Simulation summary

MgScSe2 (R-3m) by r²SCAN → minimum Mg–Se interatomic distance 2.71 Å, minimum Sc–Se interatomic distance 2.76 Å
C13H28N2O13 (P1) by r2SCAN+rVV10 → minimum H–O interatomic distance 0.98 Å, minimum H–N interatomic distance 1.01 Å, minimum C–H interatomic distance 1.09 Å, minimum C–O interatomic distance 1.25 Å